one-shot HSE06 on r2SCAN+rVV10 orbitals and geometries gives a free-standing (111) film of 5 cation layers cut from monoclinic (P21/c) Hf0.5Zr0.5O2 (Hf and Zr in alternate planes, in-plane lattice relaxed, with areas as cut, bare) (remark: not checked against measurements) a surface energy (mean of both faces) of 1.23 J/m² and an energy relative to the bulk monoclinic (P21/c) phase of 375.3 meV per cation. r2SCAN+rVV10 gives a free-standing (-101) slab of monoclinic (P21/c) HfO2 with 8 cation layers (substitutional NH on O sites, 1 per side per 35 Å² cell) (remark: not checked against measurements) a surface energy (mean of both faces, relative to the crystal and free NH3 and H2O at 0 K) of 2.29 J/m², an energy relative to the bulk monoclinic (P21/c) phase and free NH3 and H2O at 0 K of 619.3 meV per cation and an energy change from the bare film (per O replaced by NH, taking up NH3 and giving off H2O, negative if favorable) of 0.948 eV. HSE06 on r2SCAN+rVV10 geometries gives a free-standing (001) slab of monoclinic (P21/c) ZrO2 with 2 cation layers (without adsorbed species) (remark: not checked against measurements; it may have no barrier to the lower form; only metastable) a surface energy (mean of both faces) of 1.70 J/m², an energy relative to the bulk monoclinic (P21/c) phase of 1421.9 meV per cation and a magnitude of the difference between its faces' vacuum levels of 0.01 eV.